First-principles data

crystal	system	theory	remark	result
Nb(110) with one Nb atom 2.2 Å below the surface replaced by Pt	-	rev-vdW-DF2	-	height of Pt relative to the top atomic plane of the clean surface -2.29 Å; Pt displacement from the ideal lattice site 0.04 Å; distance from the platinum atom to its nearest niobium neighbor 2.81 Å; Bader charge on Pt -1.59 e; maximum host-atom displacement 0.07 Å
underdense amorphous InGaZnO₄ of density 4.75 g/cm³	In atom (bonded to 4 O; to 5 O without the defect; 2.46 Å from the defect) at an O vacancy holding one H (charge +1; as H on metal; the missing O was bonded to 2 In and 1 Ga; nearest metals Ga at 1.9 Å, In at 2.1 Å, In at 2.5 Å, Ga at 3.3 Å and In at 3.7 Å)	LAK on r²SCAN geometries	such values missed their lab check, which had only other elements; a learned potential made the glass	C_Q(¹¹⁵In) -189 MHz